When LaHg3 (Pm-3m) is calculated with r2SCAN meta-GGA (remark: without LO-TO splitting), the highest Γ-point phonon frequency is 94 cm^-1.